Computed values

Task: estimate the r2SCAN+rVV10 result for PtK2RbGe4 (Pmmn, No. 59).
Answer: net magnetization 0.00 μ_B/atom